Computed values

HSE06 gives a Ti substitutional on Y (Ti_Y) in BaYF5 in P4/mmm, tetragonal (1 in every 4 substituted) a calculated HOMO-LUMO gap of 3.181 eV, a total magnetic moment per cell of 1 μ_B and a highest spin moment of any atom of 0.921 μ_B.
DD-PBE0 predicts that Sc substituting for Mg in MgMoN2 in P63/mmc (12.5% Sc) has a calculated HOMO-LUMO gap of 0.000 eV.
HSE12s gives a neutral O interstitial in TiBr2I in Amm2 (32-atom cell) a calculated HOMO-LUMO gap of 1.467 eV.
HISS predicts that a Br substitutional on F (Br_F) (site 1 of 3) in SrMnF5 in C2/c, monoclinic (1 in every 20 substituted) (remark: not the ground state) has a calculated HOMO-LUMO gap of 3.896 eV, a total magnetic moment per cell of 16 μ_B and a highest spin moment of any atom of 3.456 μ_B.
HISS predicts that Cu2CdSnS4 in Pmn2_1, orthorhombic has a calculated HOMO-LUMO gap of 1.905 eV.
N12 gives Ge substituting for In (site 2 of 6) in In2NP in P3m1 (1 in 18) a calculated HOMO-LUMO gap of 0.000 eV.
SCAN predicts that Br substituting for S (next to 3 Mo) in W3MoS2Se6 in P3m1 (25% Br) has a calculated HOMO-LUMO gap of 0.000 eV.
MS-B86bl predicts that a neutral In-on-Sb antisite (site 1 of 5) in In6AlAs2Sb5 in Cm (42-atom cell) has a calculated HOMO-LUMO gap of 0.000 eV.
HSE06+D3(BJ) gives a neutral Ga-on-Te antisite defect (Ga_Te) in In2Ga2S3Te in P3m1, trigonal (32 atoms per supercell) a calculated HOMO-LUMO gap of 0.000 eV.
LDA gives a Mn substitutional on Cu (Mn_Cu) in CuAsSe2 in Pnma, orthorhombic (with 6.25% manganese) (remark: doubtful: the moment doesn't fit the electron count, so bands are partly filled on this k-mesh) a calculated HOMO-LUMO gap of 0.000 eV.
HSE06 gives Bi substituting for Sn in CaMgSn in P4/nmm (1 in 8) a calculated HOMO-LUMO gap of 0.000 eV.
HSE06 predicts that a Sb substitutional on S (Sb_S) (next to 2 Ba, 3 K and 1 Th) in K2BaThS4 in P2/m, monoclinic (1 in every 16 substituted) has a calculated HOMO-LUMO gap of 1.018 eV, a total magnetic moment per cell of 1 μ_B and a highest spin moment of any atom of 0.493 μ_B.
rev-vdW-DF2 predicts that a Hf substitutional on Sn (Hf_Sn) in kesterite AgCuZnSnSe4 (1 in every 4 substituted) has a calculated HOMO-LUMO gap of 0.083 eV.
HSE06 gives a neutral Bi vacancy in half-Heusler YPdBi in F-43m (24-atom cell) a calculated HOMO-LUMO gap of 0.000 eV.
HSE06 predicts that Sb substituting for P (site 2 of 2) in Nb2AsP in C2 (1 in 9) has a calculated HOMO-LUMO gap of 0.000 eV.
PBEsol0 gives As substituting for S (next to 2 Hg and 2 Zn) in Cd2Hg2ZnS5 in I-4m2 (20% As) a calculated HOMO-LUMO gap of 0.000 eV.
BEEF-vdW predicts that an Al substitutional on Sn (Al_Sn) in Ag2ZnSnTe4 in I-42m, tetragonal (1 in every 4 substituted) has a calculated HOMO-LUMO gap of 0.000 eV.
r²SCAN+rVV10 gives a Ti substitutional on Fe (Ti_Fe) in naquite (FeSi) (with 6.25% titanium) a calculated HOMO-LUMO gap of 0.000 eV.
SOGGA11 gives P substituting for O in rhombohedral LaGaO3 in R-3c (4.17% P) (remark: doubtful) a calculated HOMO-LUMO gap of 0.122 eV.
PBEsol gives a neutral S-site vacancy (V_S) (site 2 of 4) in KCr5S8 in C2/m, monoclinic (28 atoms per supercell) (remark: not the ground state; doubtful: the moment doesn't fit the electron count, so bands are partly filled on this k-mesh) a calculated HOMO-LUMO gap of 0.000 eV.
vdW-DF-cx predicts that a Sc substitutional on Cu (Sc_Cu) in cubic Cu3N (1 in every 24 substituted) (remark: doubtful: the moment doesn't fit the electron count, so bands are partly filled on this k-mesh) has a calculated HOMO-LUMO gap of 0.000 eV.
revPBE0 predicts that an Ag substitutional on Nb (Ag_Nb) in Ba2LaNbO6 in C2/m, monoclinic (1 in every 4 substituted) has a calculated HOMO-LUMO gap of 2.676 eV.
TASK gives a P substitutional on Se (P_Se) (3-fold site) in Bi2Se3O10 in C2/c, monoclinic (1 in every 6 substituted) a calculated HOMO-LUMO gap of 1.426 eV.
SOGGA predicts that an In substitutional on Zn (In_Zn) (next to 1 S and 3 Te) in CdZn3S2Te2 in R3m, rhombohedral (1 in every 12 substituted) has a calculated HOMO-LUMO gap of 0.000 eV.